DFT results

Formula  Symmetry  Case  Functional  Valence band maximum below the vacuum level [eV]
Al2CO (11-20)  #187  t_film = 6.9 Å  HSE06@PBE  5.9
ordered PbS0.25Se0.75 (110)  #123  t_film = 9.1 Å  HSE06  4.7
α-cristobalite GeO2 (001)  #92  t_film = 9.1 Å  HSE03  9.1
ZrPtGe (110)  #216  t_film = 4.3 Å  WC  3.8